Simulation summary

| Formula | Space group | Theory | Remark | Highest optical phonon frequency at Γ [cm^-1] |
|---|---|---|---|---|
| As1 Hg1 Sb1 | R3m | DFT-PBEsol | without LO-TO splitting | 201 |
| At1 Bi1 S1 | P2₁/m | DFT-PBEsol | without LO-TO splitting | 243 |